[r2SCAN+D3(BJ)] trigonal Al2 In2 N3 Sb1 in P3m1: unit cell dimension a = 3.211 Å, c = 14.66 Å, calculated density = 5.675 g/cm^3, ⟨d_NN⟩ = 2.073 Å, smallest first-neighbour distance of aluminum = 1.872 Å, distance from Al to its farthest first-shell neighbor = 1.933 Å
[SCAN] KYHf2Te6 in Amm2 (remark: doubtful: it includes the strain energy of another functional's geometry): ΔH_f = -0.82 eV atom⁻¹
[PET-OMat-S (machine-learned potential)] hexagonal Ba1 Lu2 Zr1 in P-6m2: C44 = 2.75 GPa, isotropic Poisson ratio (VRH) = 0.385
[HSE06@PBE] monoclinic ordered In0.25Al0.75As in Pm, at 0.5 GPa: calculated E_g^dir = 1.998 eV
[DFT-PBEsol] LiNO3 in R-3c: atomic volume = 9.4 A^3/atom
[DFT-PBEsol] monoclinic ordered Hf0.5Ti0.5O2 in C2, -2% biaxial strain in the (001) plane: strain energy = 7.170 meV/atom, mean biaxial stress (tension positive) = -4.626 GPa
[DFT-PBEsol] hexagonal ordered W0.5Mo0.5N in P6_3/mmc, +3% uniaxial strain along [1-100], other dimensions held (remark: doubtful): strain energy = 15.99 meV/atom
[SevenNet-0 (machine-learned potential)] trigonal Nb1 O6 Ti1 Zr1 in P3m1: atomic volume = 10.5 A^3/atom
[DFT-PBE] orthorhombic ordered AgCl0.5I0.5 in Amm2: calculated band-gap energy = 0.00 eV
[DFT-r2SCAN] monoclinic Al1 As1 Ga1 P1 in Cm, +1.5% uniaxial strain along [100]: distance from Ga to its farthest first-shell neighbor = 2.459 Å, mean transverse strain ε_trans = -0.341 %
[DFT-PBEsol] Fe6CoPdNi2 in P4mm, +1.5% uniaxial strain along [100]: N(E) within ~0.2 eV of E_F = 0.966 states/eV per atom, spin polarization around the Fermi energy = -49.96 %, maximum site-projected spin moment = 2.785 μB, strain energy = 0.938 meV/atom, stress along the uniaxial loading direction (positive for tension) = 1.219 GPa
[rigid-ion Morse (force field)] Sr2CaTi2O7 in I4mm, +2.25% biaxial strain in the (100) plane: strain energy = 9.002 meV/atom, mean biaxial stress (tension positive) = 4.854 GPa